rev-vdW-DF2 gives Ni(iPr-amd)2* → Ni(CH₃CH(CH₃)NC(CH₃)NC(CH₃)CH₃)(iPr-amd)* + H* on Al/Ni-terminated NiAl(110) precovered with 3.0 C₂H₅ per 100 Å² (1.64 nm² cell, iPr-amd: N,N'-diisopropylacetamidinate) (remark: this method missed its lab check on clean surfaces' barriers) a forward activation barrier from the adsorbed reactant of 1.15 eV and an apparent activation energy relative to the gas-phase reactant of -0.21 eV.
r2SCAN meta-GGA predicts that phosphorus substituting for silicon paired with magnesium substituting for silicon in α-quartz silicon(IV) oxide (N↑ − N↓ equivalent to 1 μB at q = 0 and 0 μB at q = -1) (remark: such barriers missed their lab check, and real ones can be far lower) has a Marcus-theory energy barrier to hole capture, initial charge -1 of 0.25 eV.
r2SCAN+rVV10 gives dicobalt hexacarbonyl tert-butylacetylene adsorbed on bare InP(110) (molecular adsorbate, areal density 0.68 nm⁻²) a minimum O-In distance between adsorbate O and surface In of 2.69 Å and a largest-magnitude change in Co-C bond length on adsorption (signed) of -0.014 Å.
r2SCAN+rVV10 predicts that a bilayer of GaSe-type In2SSe (S-In-In-Se from the bottom) on InSe sliding from AbbA BaaB to AbbA CbbC stacking (stacking listed bottom to top, anions in uppercase, layers strained to a common in-plane lattice constant) (remark: not checked against measurements) has a unit-cell parameter of 3.966 Å, an in-plane biaxial strain of the InSe layer of -0.97 %, a biaxial strain of the GaSe-type In2SSe (S-In-In-Se from the bottom) layer of 0.93 %, a magnitude of the electrostatic potential step across a lone GaSe-type In2SSe layer on this lattice of 0.169 V, a change in the potential step ΔV = V(vacuum above) − V(vacuum below) of 24.3 mV and a switchable out-of-plane polarization P_2D (half the absolute change in dipole per area) of 0.108 pC/m.
PBEsol ΔSCF on r2SCAN geometries predicts that a Ti atom (bonded to 6 N at 1.98 to 2.37 Å; bonded to the added N; in the electrode's outer plane) at N on O's site (1.9 Å into the amorphous SiO2 from the electrode's outer plane) in a stack of amorphous SiO2 between TiN(001) electrodes with 1.7 more O per nm² (remark: atoms' shifts narrowly missed their lab check; one small model of the interface) has a Ti 2p3/2 CEBE (zero at E_F, scale calibrated to one measured line) of 455.69 eV, a Ti 2p XPS peak shift on the binding-energy scale, measured from the mean position inside the defect-free electrode of 0.14 eV, an initial-state term of the Ti 2p XPS chemical shift, measured from the mean peak position within the electrode of the model without the defect of 0.05 eV and a final-state shift ΔE_final(Ti 2p) from the defect-free electrode-interior average of 0.09 eV.
r2SCAN+rVV10 gives the band of the O-H stretch of hydrogen-bonded OH bonded to two Al and Ru (the higher in wavenumber of 2 such; one mode per cell) at the reacting site after the step O-H* + RuCp2 → O-Ru(C5H5)* + CpH on hydroxylated α-Al₂O₃(0001) (15.3 bridging OH/nm²) (1.4 nm² supercell) (remark: such values missed their lab check in r2SCAN+rVV10; the product may have lower forms; rough for a hydrogen-bonded group) a fundamental frequency in the Morse oscillator model of 3432 1/cm.
HISS predicts that interstitial O atom in the vicinity of the a-HfO₂/a-SiO₂ interface (located 1.0 Å from interface 2 within a-HfO₂, at q = +2 bonded to 2 Hf + 1 O, at q = -2 bonded to 2 Hf + 1 Si) (remark: one site in one model; a metastable level in HSE06; the glass itself may hold the carrier; the defect moves or rebonds away from this site; the same calculation in HSE06 missed its lab check) has a Fermi level above the amorphous HfO₂ VBM at which charge states +1 and 0 have equal formation energy of 0.87 eV.
rev-vdW-DF2 gives EtCp adsorbed on Al-terminated Ni2Al3(10-11) a nearest surface Al distance from adsorbate C of 2.04 Å and a r_max(C–C), adsorbate-internal bonds of 1.56 Å.
r2SCAN meta-GGA predicts that silicon substituting for aluminum paired with scandium substituting for aluminum in AlN (aluminium nitride) (charge state -1, C1 symmetry) has an average distance between the defect Si atom and 3 neighboring N atoms of 1.805 Å and a net spin magnetic moment of 0 μB.
r2SCAN with semicore states predicts that an O atom (bonded to 1 Ga and 2 Zn at 1.84 to 1.92 Å) in non-crystalline In–Ga–Zn oxide with [In]:[Ga]:[Zn] = 1:2:1 (quenched sample no. 8, free of defects) (remark: such values missed their lab check; a learned potential made the glass) has a C_Q(¹⁷O) of 4.76 MHz.
r2SCAN ΔSCF predicts that a Zn atom (with a share of the trapped electrons; neighbours O at 1.88 and 1.95 Å; nearest metal Zn at 2.44 Å; 2.88 Å from the defect) at an O vacancy holding one H (charge -1; as H on metal; the missing O was bonded to 4 Zn; nearest metals Zn at 1.8 Å, Zn at 1.8 Å, Zn at 2.0 Å, Zn at 2.1 Å and Zn at 2.9 Å) in In-Zn-O in the amorphous phase (In:Zn at. ratio 1:2) (remark: not checked against measurements; a learned potential made the glass; it may ionize in a larger cell; metals trap two of the electrons, and in HSE06 such forms are almost never as stable as charge +1; without the cell's charged background, about 0.2 eV higher per unit of positive charge) has a Zn 2p binding energy relative to the average for zinc in the defect-free film of 0.14 eV.
HSE06 hybrid DFT predicts that tungsten substituting for gallium in ordered Ga₀.₇₅Al₀.₂₅P (No. 215) (ordered compound, μ_i set to the pure elements) (remark: a hybrid suits this metal reservoir poorly; not checked against measurements) has an E_form (E_F at midgap) of 3.36 eV, a favoured charge state with the Fermi energy at the middle of the band gap of 1 e, a formation energy in the +1 charge state with the Fermi level at the valence band maximum of 2.21 eV, a formation energy in the 0 charge state with the Fermi level at the valence band maximum of 3.38 eV and a formation energy in the -1 charge state with the Fermi level at the valence band maximum of 5.21 eV.
CCSD(T) with measured sublimation enthalpies gives RhF₆ (g) + 3 CH₃CH(CH₃)OH (g) = Rh (s) + 3 CH₃C(CH₃)O (g) + 6 HF (g) a ΔH_rxn(298 K) of -8.87 eV.
rev-vdW-DF2 predicts that PtI₂ adsorbed on the Pt (111) facet (remark: this method missed its lab check) has an adsorption energy, with more negative values meaning stronger binding of -4.43 eV and a formation energy E_f with respect to solid platinum and gaseous HI and H₂ of -2.67 eV.
rev-vdW-DF2 gives the transition state for diffusion of H into the Ru(10-11) surface (the most weakly bound atom of an adsorbed layer of 15.1 H atoms/nm² (10 per cell), with the others left on the surface, between its most stable site on the surface and that up to 2.15 Å deep) (remark: the saddle leads to a state with another adatom moved) a lower frequency of the two H modes orthogonal to the reaction coordinate in a rigid host of 1655 1/cm and a wavenumber ν̃ of the higher of two localised H modes across the path in a static lattice of 2101 1/cm.
PBEsol ΔSCF on r2SCAN+rVV10 geometries gives a C atom (in CH3O3S; bonded to 3 H and S) of reacted MeSO3H (split into CH3O3S (on Cu) and H (on O)) on bare Cu₂O (111) substrate (adsorbate coverage of 0.81 per nm²) (remark: not checked against measurements; another termination may be more stable; the surface is metastable, as it has a lower form; includes a rearrangement of the slab; other products may be lower; less sure, as electrons probably drifted into a level that the hole pulls down) a chemical shift ΔE_b of the C 1s core level relative to C with 3 H and one S as bonded neighbours in an isolated CH3SO3H molecule of -1.22 eV.
ωB97M-V/SMD//B3LYP-D4 predicts that the aqueous cleavage of the Mo-O bond of MoO2(OH)-OMoO2OH (a cluster model of MoO3) by OH⁻ (2 further explicit waters, etchant at 1 mol/L, hydrolysis) (remark: this method missed its lab check; includes the metal's uptake of water; the metal may hold too few waters; forms with a further bridge, which can be much lower, were left out) has an electronic energy of the reactant complex relative to the isolated reactants of -184.9 kJ/mol, a ΔE_elec(TS, Mo–O cleavage) vs. separated reactants of -149.0 kJ/mol and a product complex (PC) electronic energy relative to infinitely separated reactants of -155.2 kJ/mol.
PBEsol ΔSCF on r2SCAN+rVV10 geometries predicts that an O atom (bonded to C) of intact adsorbed CO on bare m-HfO₂(-111) surface (adsorbate coverage of 0.76 per nm²) (remark: its lab check passed, but had no case like this; less sure, as electrons probably drifted into a level that the hole pulls down) has an O 1s core-level binding energy (CLBE, from the surface's pre-adsorption vacuum level, aligned to one measured peak) of 540.61 eV and a binding energy offset of the oxygen 1s photoemission peak from the substrate's own peak of 4.96 eV.
PBEsol on rescaled r2SCAN geometries predicts that a free-standing 0.8 nm thick (100) film of CuAl2 (I4/mcm) (8 atomic layers, both faces Al-terminated and cut 1.09 Å above the next Al layer, with 3.5 O atoms/nm² adsorbed in an ordered layer on the top face) (remark: not checked against measurements; partly reconstructed from the ideal cut) has an adsorption energy per O atom relative to ½ O₂ (negative = bound, no ZPE) of -4.16 eV.
optB86b-vdW on r2SCAN geometries gives vacancy-assisted iridium migration in Ta₂AlC (No. 194) (Al-site substitutional–vacancy pair, vacancy also on the Al site) (remark: the same calculation in r2SCAN missed its lab check) an activation energy of diffusion at a fixed vacancy concentration of 0.86 eV.
r2SCAN meta-GGA predicts that an O atom (bonded to 1 In and 3 Zn; 2.78 Å from the defect) at an O vacancy holding one H (charge +1; as H on metal; the missing O was bonded to 1 Ga and 3 Zn; nearest metals Zn at 2.0 Å, Zn at 2.2 Å, Ga at 2.3 Å, Zn at 2.7 Å and Zn at 3.3 Å) in non-crystalline In–Ga–Zn oxide with [In]:[Ga]:[Zn] = 2:1:2 (remark: such values missed their lab check; a learned potential made the glass; the sign means little, as η is near 1) has a C_Q(¹⁷O) of -2.90 MHz and an electric field gradient asymmetry parameter of 0.99.
rev-vdW-DF2//r2SCAN+rVV10 predicts that the reaction HI(g) → I(surface) + 1/2 H2(g) on initially clean ZrN(100) after adsorption of 4.8 I atoms per nm² (surface unit cell of 0.84 nm²) (remark: not checked against measurements) has a mean reaction energy between zero coverage and this coverage of -2.16 eV.
HSE06 on r2SCAN geometries predicts that an O atom (bonded to 1 In and 2 Ga; 3.70 Å from the defect) at interstitial H (charge -1; as a hydroxyl; nearest metals Ga at 2.3 Å, Ga at 2.4 Å, In at 2.7 Å, In at 2.8 Å and In at 3.0 Å) in amorphous In-Ga-Zn oxide (In:Ga:Zn = 2:3:1) (remark: such values missed their lab check; a learned potential made the glass; metals trap two of the electrons, and in HSE06 such forms are almost never as stable as charge +1; includes a lasting rearrangement of the glass) has a C_Q(¹⁷O) of 4.60 MHz.
r2SCAN meta-GGA predicts that Sc at the Σ7 (321)[-111] symmetric tilt grain boundary in bcc Mo (substituting for Mo 0.8 Å from the boundary plane, one solute atom per 0.93 nm²) (remark: this method missed its lab check) has a segregation energy relative to a substitutional site in bulk Mo (negative = favorable segregation) of -0.12 eV.
optB88-vdW on rev-vdW-DF2 geometries gives an ordered monolayer of the aminosilane C14H16F17NSi (O-H* + R-SiMe2(NMe2) → O-SiMe2R* + HNMe2, R = 1H,1H,2H,2H-perfluorodecyl) on OH-terminated 4H-SiC(0001), one OH per outermost Si atom (remark: not checked against measurements; on the hexagonally stacked one of this polytype's two terraces; a small difference, which magnifies errors; at one density or more, the reference surface relaxed to a lower form) a grafting energy per additional molecule between grafting densities of 2.04 and 2.44 nm⁻² (negative = favourable) of -0.5 eV and a grafting energy per additional molecule between grafting densities of 2.44 and 3.05 nm⁻² (negative = favourable) of -1.3 eV.
r2SCAN meta-GGA gives a Ga atom (bonded to 4 O; 2.87 Å from the defect) at interstitial H (charge -1; as a hydroxyl; nearest metals Ga at 2.4 Å, In at 2.8 Å, Ga at 2.9 Å, Ga at 3.1 Å and Ga at 3.4 Å) in In-Ga-O in the amorphous phase (In:Ga at. ratio 1:2) (remark: not checked against measurements; a learned potential made the glass; metals trap two of the electrons, and in HSE06 such forms are almost never as stable as charge +1; without the cell's charged background, about 0.2 eV higher per unit of positive charge; with the core hole its sign may differ) an initial-state contribution to the Ga 1s binding energy shift from the average over Ga atoms in the defect-free film of -0.12 eV and a Ga 1s binding energy shift in the initial-state approximation, relative to the same atom without the defect of 0.14 eV.
r2SCAN meta-GGA gives an O atom (bonded to 1 Ga and 2 Zn; 2.63 Å from the defect) at interstitial H (charge +1; as a hydroxyl; nearest metals Ga at 2.2 Å, Zn at 2.3 Å, Zn at 2.3 Å, Zn at 2.7 Å and Zn at 2.8 Å) in non-crystalline In–Ga–Zn oxide with [In]:[Ga]:[Zn] = 1:3:6 (remark: such values missed their lab check; a learned potential made the glass; includes a lasting rearrangement of the glass) a C_Q(¹⁷O) of 3.56 MHz and an electric field gradient asymmetry parameter of 0.38.
r2SCAN meta-GGA gives an O atom (bonded to 2 In and 1 Ga; 2.89 Å from the defect) at an O vacancy (charge +2; the missing O was bonded to 1 In and 2 Ga; nearest metals Ga at 2.0 Å, In at 2.6 Å, Zn at 2.8 Å, Ga at 2.8 Å and Ga at 3.2 Å) in reduced-density amorphous InGaZnO₄ (ρ = 5.24 g cm⁻³) (remark: not checked against measurements; a learned potential made the glass; includes a lasting rearrangement of the glass; without the cell's charged background, about 0.2 eV higher per unit of positive charge; with the core hole its sign may differ) an initial-state contribution to the O 1s binding energy shift from the average over O atoms in the defect-free film of -0.32 eV and an O 1s binding energy shift in the initial-state approximation, relative to the same atom without the defect of -0.19 eV.
r2SCAN+rVV10 on rescaled rev-vdW-DF2 geometries gives inward diffusion of O at the Ir(111) surface (the most weakly bound atom of an adsorbed layer of 15.5 O atoms/nm² (9 per cell), with the others left on the surface, from its most stable site up to 2.15 Å deep to that 2.15 to 4.3 Å deep) (remark: not checked against measurements; metastable, as a structure with a displaced host atom lies lower; a lower route may have been missed; the saddle leads to a state with a displaced host atom; not the effective barrier, as the route passes a lower minimum that would trap the atom) an E_TS − E_IS without zero-point energy of 3.35 eV.
DD-PBE0 on r2SCAN geometries gives an extra Rh atom in amorphous SiO2 of ordinary density, built by bond switching (charge 0, mean over cells' lowest sites) (remark: not checked against measurements; the glass is a bond-switching model) an incorporation energy relative to an isolated Rh atom of -0.73 eV.
harmonic transition-state theory on optB88-vdW//rev-vdW-DF2 gives the reaction cyclo[CH(SiI)CHCHCHCH]* → (Cp)* + SiI* on Si-terminated C49-TiSi2(021) (axes a < c < b) (remark: the same calculation in rev-vdW-DF2 missed its lab check on barriers) a log10 k_f(200 °C) in s⁻¹ of 7.7, a log10 k_f(300 °C) in s⁻¹ of 8.8, a log10 k_f(400 °C) in s⁻¹ of 9.6 and a log10 of the reverse rate coefficient in s⁻¹ per surface site at 300 °C, for unit coverages of the reacting species of 7.4.
r2SCAN meta-GGA predicts that vacancy-assisted osmium migration in ScAl (No. 221) (Al-site substitutional–vacancy pair, vacancy also on the Al site) has a Bader atomic charge of osmium in the transition-state configuration of -3.79 e, an Os magnetic moment at the saddle point of 0 μB, a transition-state relaxation volume of 0.5 Å3, a d_min(Os-Al) at the TS of 2.52 Å and a d_min(Os-Sc) at the TS of 2.73 Å.